Within r2SCAN+rVV10//rev-vdW-DF2, the dissociation of adsorbed CH3CH2OH into adsorbed CH2CH2OH and H on the Ir(111) surface precovered with 1.9 MeCp ligands per nm² (in-plane cell area 1.61 nm²) (remark: the same calculation in rev-vdW-DF2 missed its lab check on clean surfaces' barriers) is found to have an activation barrier relative to the adsorbed reactant of 0.75 eV and a reverse activation barrier from the separately adsorbed products of 0.99 eV.